Calculated properties

crystalline Ru3W on amorphous Al2O3 with 7 O/nm² between them by r2SCAN with HSE06 band edges (remark: a learned potential made the glass; doubtful) => hole barrier 2.954 eV
GaN/a-Tb₀.₇La₀.₃O₁.₅ interface by r2SCAN with hybrid band edges (remark: a learned potential made the glass; 4f levels left out) => hole barrier 0.393 eV
MoTl–a-Al₂O₃ interface by r2SCAN with HSE06 band edges (remark: a learned potential made the glass; doubtful) => hole barrier 4.405 eV
TiY–a-SiO₂ interface by r2SCAN with HSE06 band edges (remark: a learned potential made the glass; doubtful) => hole barrier 6.091 eV
Ti₃Al–a-ZrO₂ interface by r2SCAN with HSE06 band edges (remark: a learned potential made the glass; doubtful) => hole barrier 4.167 eV
ZrSiSe–monolayer BiOBr interface by r2SCAN+rVV10 with HSE06 band edges (remark: this method failed a lab check: a barrier's change between two contacts, against spectra) => hole barrier 3.045 eV
largely disordered Sr3Mo on amorphous Al2O3 with 4.5 O/nm² between them by r2SCAN with HSE06 band edges (remark: a learned potential made the glass; doubtful) => hole barrier 5.362 eV
largely disordered Zn–a-ZrO₂ interface, with 4.5 O/nm² at the interface by r2SCAN with HSE06 band edges (remark: a learned potential made the glass; doubtful) => hole barrier 3.568 eV
largely disordered Ti₃Pt–a-HfO₂ interface, with 4.5 O/nm² at the interface by r2SCAN with HSE06 band edges (remark: a learned potential made the glass; doubtful) => hole barrier 4.379 eV
4H-SiC/a-Sn₀.₆Sr₀.₄O₁.₆ interface by r2SCAN with hybrid band edges (remark: a learned potential made the glass) => hole barrier 2.453 eV
GaN/a-Mg₀.₅Si₀.₅O₁.₂₉N₀.₁₄ interface by r2SCAN with hybrid band edges (remark: a learned potential made the glass) => hole barrier 0.806 eV
largely disordered Pd₃Ba–a-HfO₂ interface by r2SCAN with HSE06 band edges (remark: a learned potential made the glass; doubtful) => hole barrier 3.862 eV
largely disordered ScTa–a-HfO₂ interface by r2SCAN with HSE06 band edges (remark: a learned potential made the glass; doubtful) => hole barrier 4.435 eV
GaN/a-P₀.₉Y₀.₁O₂.₄ interface by r2SCAN with hybrid band edges (remark: a learned potential made the glass) => hole barrier 1.055 eV
Os₃Mg–a-Al₂O₃ interface by r2SCAN with HSE06 band edges (remark: a learned potential made the glass; doubtful) => hole barrier 4.861 eV
Hf₃Pt–a-ZrO₂ interface by r2SCAN with HSE06 band edges (remark: a learned potential made the glass; doubtful) => hole barrier 4.238 eV